- gaseous Ir(CO)(PF3)⁻, anion of: carbonyl(trifluorophosphine)iridium: ωB97M-V//ωB97X-D3(BJ) spin degeneracy of the electronic ground state 1
- Mo(110) bearing 0.9 terrace Br per nm², etch step *MoBr2 + *Br → MoBr3(g) (the Mo is an adatom, and takes Br from the terrace), 1.12 nm² surface cell: RPBE//r2SCAN+rVV10 (remark: not checked against measurements; a higher saddle may lie on the way; other bonds change too; the saddle may be that of another motion) energy barrier 0.68 eV, reverse activation barrier relative to the adsorbed products 0.10 eV
- HfO2:Mg (Pca2₁, 3.12% cation-site substitution, 1.56% of O sites vacant for charge balance), film orientation (111), biaxial strain -1%, alloy model: one Hf31MgO63 SQS, domain state: single, tensor axes: 1 = long axis, 3 = P direction from the fluorite reference: DFT (PBEsol) (remark: not checked against measurements) d33,f along the film normal -2.06 pm/V
- freestanding (110)-oriented film of SnO2 in the α-PbO2 structure (Pbcn, 6 cation layers thick), bare slab, Miller indices for a 4.7 × 5.7 × 5.2 Å cell: r2SCAN+rVV10 (remark: not checked against measurements) mean nearest-neighbor cation–anion distance in cation layer 1 from the surface (two-face average) 2.048 angstrom, mean nearest-neighbor cation–anion distance in cation layer 2 from the surface (two-face average) 2.060 angstrom, mean nearest-neighbor cation–anion distance in cation layer 3 from the surface (two-face average) 2.063 angstrom
- Pca2_1 ZrO2 (101) slab in vacuum (8 cation layers), polar axis c, with 1 × (O²⁻ added on the positive face and O²⁻ taken off on the negative face) per 37 Å² cell: HSE06 on r2SCAN+rVV10 geometries (remark: not checked against measurements; includes the effect of the field from its faces' net charge) surface excess energy per unit area relative to the parent crystal, averaged over both sides 1.701 J/m^2, energy difference E − Em (m: bulk monoclinic P21/c phase) 554.8 meV per cation, per-pair energy of adding charges to the surfaces of the bare film (negative means energetically favourable) -0.356 eV
- the reaction 13/3 Al(C2H5)3(g) + TiBr4(g) → Al3Ti(s) + 4/3 AlBr3(g) + 13 C2H4(g) + 13/2 H2(g): CCSD(T) with measured sublimation enthalpies and rev-vdW-DF2's formation energy of the solid enthalpy change of the reaction at 298 K 8.45 eV
- cation-anion co-doped m-HfO2 (P21/c), Y on 12.5% of cation sites, F on 6.25% of anion sites, fully relaxed Hf28Y4O60F4 supercell, one special quasi-random structure: hybrid DFT (HSE06) (remark: not checked against measurements) average high-frequency dielectric constant ε∞ 4.08
- single Re atom on freestanding 1H-TaS2 monolayer with one S vacancy in the top S layer, adsorption from the upper side, relaxed: rev-vdW-DF2 (remark: the same calculation in r2SCAN+rVV10 missed its lab check) out-of-plane position relative to the sheet center plane 1.71 angstrom
- Si dangling bond back-bonded to three C atoms near the interface of SiO2 on the polar faces of 4H-SiC (model 3), 0.6 Å into the 4H-SiC from interface 1, the Si face, (0001), of 4H-SiC against SiO2, total charge 0, reaction: Si• + H2 → Si-H + H: LC-ωPBE + transition-state theory with a kT/h prefactor (remark: one path at one site in one model; the released atom ends up bonded, not free; the reactants have a lower arrangement; the same calculation in HSE06 missed its lab check) log10 kf (kf in s⁻¹, ZPE-corrected) at 125 °C 5.8, log10 kf (kf in s⁻¹, ZPE-corrected) at 400 °C 8.9
- the reaction MoO2(NH)Br* → MoO2(HBr)N* on Mo/N-terminated β-Mo2N(001): optB88-vdW//rev-vdW-DF2 (remark: the same calculation in rev-vdW-DF2 missed its lab check; the program warned about an electronic state; a reactant or product has no intact minimum) activation energy (Ea) relative to the adsorbed reactant state 2.43 eV
- alpha-Al2O3 [R-3c], Pd_Al center, spin-polarized, total moment 0 μB at charge state +1 and 1 μB at charge state 0: DFT (r2SCAN) (remark: this method missed its lab check) donor level (+/0) above Ev 2.34 eV, donor level (+/0) below Ec 4.81 eV
- Pt [Fm-3m], unsupported (111) film with a thickness of 0.9 nm, made, thickness of 4 atomic planes: RPBE on rescaled PBEsol geometries (remark: this method missed its lab check on elements' work functions) electron work function 5.54 eV
- Ru [P63/mmc], free-standing 0.95 nm thick (11-20) film, 7 atomic layers, 300 K, current along [0001]: RPBE on rescaled r2SCAN geometries (remark: not checked against measurements; functionals differ widely on its moments) ballistic electrical conductance per unit width with a rigid -0.2 eV shift of the Fermi level 15.8 G₀/nm, ballistic electrical conductance per unit width with a rigid -0.1 eV shift of the Fermi level 15.3 G₀/nm, ballistic electrical conductance per unit width with a rigid +0.1 eV shift of the Fermi level 13.6 G₀/nm, ballistic electrical conductance per unit width with a rigid +0.2 eV shift of the Fermi level 14.9 G₀/nm
- Hf at an Ti site in a-TiN, sample mean, one value per site: DFT (r2SCAN) (remark: a learned potential made the glass) Bader charge of Hf 2.02 e, V_Bader(Hf) 12.3 Å3, local moment on the Hf atom 0.0 Bohr magnetons, distance between Hf and the closest atom 2.10 angstrom
- amorphous multicomponent oxide with In, Ga and Zn cations in a mole ratio of 1:1:2, Zn atom (bonded to 4 O at 1.94 to 2.16 Å), undefected host, quenched structure no. 4: LAK on r2SCAN geometries (remark: such values missed their lab check; a learned potential made the glass) nuclear quadrupole coupling constant C_Q of ⁶⁷Zn 22.4 MHz
- vacant Si site near the interface between a pseudomorphic Si0.75Ge0.25 layer and its Si(001) substrate, 0.7 Å on the Si side of interface 1, site bonded to 4 Si atoms: DFT (r2SCAN) (remark: one site in one model; a nearby site is lower; a lower state of another sort isn't counted; the same calculation in HSE06 missed its lab check) effective correlation energy U_eff at charge state +1 0.11 eV, effective correlation energy U_eff at charge state 0 0.43 eV, effective correlation energy U_eff at charge state -1 0.05 eV